DFT results

Crystal	Symmetry	Case	Method	Remark	Result
amorphous phase of InGaZnO4 (3 K/ps quench)	-	12 O atoms (those within 4 Å of the defect) at an O vacancy holding one H (charge -1; as H on metal; the missing O was bonded to 1 In, 1 Ga and 1 Zn; nearest metals Zn at 1.7 Å, In at 2.0 Å, Ga at 2.6 Å, Ga at 3.4 Å and Ga at 3.6 Å)	r2SCAN meta-GGA	not checked against measurements; a learned potential made the glass; metals trap two of the electrons, and in HSE06 such forms are almost never as stable as charge +1; without the cell's charged background, about 0.2 eV higher per unit of positive charge	mean initial-state O 1s binding-energy shift (relative to the same atoms without the defect) -0.12 eV
bixbyite yttrium sesquioxide	-	aluminum substituting for yttrium neighboring silicon substituting for yttrium, charge +1, C1 symmetry, local vibrational mode: the 3rd highest of 5, mainly a stretch of O-Si	HSE06 at r²SCAN's lattice	its lab check passed, but had no case like this	harmonic wavenumber 774 cm-1
aluminium nitride (AlN)	-	germanium substituting for aluminum neighboring hafnium substituting for aluminum, global-minimum configuration found for each charge state	r2SCAN meta-GGA	not checked against measurements	relaxation volume (charge 0) 14.6 Å³; slope of the formation energy with tensile biaxial strain in the (001) plane (charge 0) -244 meV/%; slope of the formation energy with tensile strain under uniaxial stress along [100] (charge 0, minimum over orientations) -101 meV/%; slope of the formation energy with tensile strain under uniaxial stress along [100] (charge 0, maximum over orientations) -80 meV/%
reaction NiCl* + H* → Ni* + HCl* on Ni/Si-terminated NiSi(010) (axes b < a < c)	-	-	RPBE//rev-vdW-DF2	this method puts whole depositions too far uphill	reaction energy (each species adsorbed separately) 1.26 eV
In-Ga-O in the amorphous phase (In:Ga at. ratio 1:5)	-	O atom (bonded to 3 Ga; 3.88 Å from the defect) at interstitial H (charge +1; as a hydroxyl; nearest metals Ga at 2.2 Å, Ga at 2.5 Å, In at 2.6 Å, Ga at 2.8 Å and Ga at 3.0 Å)	HSE06 on r²SCAN geometries	such values missed their lab check; a learned potential made the glass	quadrupole coupling C_Q of ¹⁷O 5.02 MHz
PdLuGe	Imm2	r²SCAN meta-GGA geometry, axes labelled b, c, a from longest to shortest	r²SCAN+SOC	-	mean Fermi velocity 5.14 ×10⁵ m/s
gallium mononitride (GaN)	-	manganese substituting for gallium neighboring silicon substituting for gallium, charge +1, spin 2, about Cs symmetry, nucleus: N with 1 Mn at 1.94 Å and 3 Ga at 1.95 to 1.98 Å, 1.94 Å from the atom with the most spin	r²SCAN on HSE06 geometries	-	quadrupole coupling eQVzz/h of ¹⁴N 0.74 MHz; net spin on the atom (in its Voronoi cell) -0.022 electrons
reaction MoCl5(g) + 9/4 Si2H6(g) → MoSi2(s) + 5/2 SiCl2(g) + 27/4 H2(g)	-	-	RPBE//rev-vdW-DF2	this method missed its lab check, putting depositions too far uphill	electronic reaction energy -1.39 eV; reaction free energy with each gas at 1 bar (200 °C) -4.98 eV; reaction free energy with each gas at 1 bar (300 °C) -5.65 eV; reaction free energy with each gas at 1 bar (400 °C) -6.33 eV
alpha-Al2O3	R-3c	Hf on Al's site next to a vacancy of Al, charge +2, spin 2, about C1 symmetry, nucleus: Hf with 6 O at 1.93 to 2.22 Å, part of the defect, 4.4 Å from the atom with the most spin	HSE06 hybrid DFT	the ground state is unsure; the isotropic part lacks core polarization	isotropic ¹⁷⁷Hf hyperfine coupling a -0.64 MHz; axial ¹⁷⁷Hf hyperfine coupling b (A∥ = a + 2b) 0.07 MHz
perovskite-phase BaTiO3 with 1 calcium substituted for titanium and 1 oxygen vacancy for every 8 formula units	-	most stable configuration found, fully relaxed, P1 symmetry, pseudocubic a ≤ b ≤ c	DFT (PBEsol)	the same calculation in r2SCAN+rVV10 missed its lab check; functionals give different space groups; the cell is polar, so this may be a frozen ferroelectric's response	soft-mode frequency along a 34 cm-1; soft-mode share of the ionic permittivity along a 0.14; soft-mode share of the ionic permittivity along c 0.18
second intermediate in the aqueous oxidation of the Si-H bond of Si(CH3)3-H (a cluster model of hydrogen-rich SiC or SiCO) by HO2⁻	-	3 further explicit waters, etchant at 1 mol/L, multistep oxidation; at this point: with the bond broken and a new group on the center	B3LYP-D4/C-PCM	-	Si-H distance (bond to the leaving group) 5.054 Å; Si-O distance (new bond) 1.681 Å; angle between the new bond and the bond to the leaving group 38 degrees
B- and P-doped silica glass with B:P:Si = 3:2:14 (simulated as Si28B6P4O75)	-	one N2 molecule, at one cell's bottleneck, in a ring of 5 Si, 3 B, 2 P and 10 O atoms, centred 1.99 Å from the nearest atom of the undisturbed glass, closest contact N to B 2.56 Å	PBE0-D3(BJ) on r²SCAN+rVV10 geometries	not checked against measurements; the glass is a bond-switching model	barrier to permeation (highest point of the easiest path through the glass, relative to the free gas) 0.97 eV; barrier to diffusion (highest point of the easiest path through the glass, relative to the lowest site) 1.18 eV